Computed values

[r²SCAN] Sc₂(NH₂)F₅ (space group C2): density = 2.71 g cm⁻³, formation energy ΔEcp relative to the most competing phases = 2 meV per atom, E_coh per atom = 5.27 eV atom⁻¹
[r²SCAN] Cs₂Bi₆O₃S₆Cl₂ (space group C2/m): density = 6.28 g cm⁻³, formation energy ΔEcp relative to the most competing phases = 35 meV per atom, E_coh per atom = 3.34 eV atom⁻¹
[r2SCAN+rVV10] La₂MnN₃ (space group Immm): density = 6.87 g cm⁻³, E_coh per atom = 5.73 eV atom⁻¹
[r2SCAN+U] AgV₂O₆ (space group P1̄): density = 4.87 g cm⁻³
[PBEsol] Ni₂Ir₃Ge₃ (space group Pbam): density = 13.97 g cm⁻³, formation energy ΔEcp relative to the most competing phases = 142 meV per atom, electronic DOS g(EF) = 0.64 per eV per atom
[r2SCAN+rVV10] Ba2LaYSnOS2 (space group P4/nmm): density = 5.14 g cm⁻³, E_coh per atom = 5.49 eV atom⁻¹, electronic DOS g(EF) = 0.096 per eV per atom
[r²SCAN] ordered Hf₀.₅Zr₀.₅O₂ (space group I4₁/a): density = 8.25 g cm⁻³, formation energy ΔEcp relative to the most competing phases = 38 meV per atom, E_coh per atom = 7.64 eV atom⁻¹
[r2SCAN+rVV10] CdAlSbTe (space group Pmn21): density = 5.10 g cm⁻³, E_coh per atom = 2.96 eV atom⁻¹
[r²SCAN] Li₂O (space group P4₂/mnm): density = 1.77 g cm⁻³, formation energy ΔEcp relative to the most competing phases = 73 meV per atom, E_coh per atom = 3.91 eV atom⁻¹ [measured: Li2O (Fm-3m): density = 2013 kg/m³ (298 K), cohesive energy = 279.7 kcal/mol (experimental atomization energy per formula unit)]
[r²SCAN] Ca2MgMoO6 (space group P-1): density = 3.86 g cm⁻³, formation energy ΔEcp relative to the most competing phases = 90 meV per atom, E_coh per atom = 5.66 eV atom⁻¹
[r²SCAN] Co₃NiAlSi₃ (space group P1): density = 6.62 g cm⁻³, formation energy ΔEcp relative to the most competing phases = 20 meV per atom, E_coh per atom = 5.06 eV atom⁻¹, electronic DOS g(EF) = 0.14 per eV per atom
[r²SCAN] RbCuAu4 (space group P-6m2): density = 12.27 g cm⁻³, formation energy ΔEcp relative to the most competing phases = 51 meV per atom, E_coh per atom = 3.21 eV atom⁻¹, electronic DOS g(EF) = 0.24 per eV per atom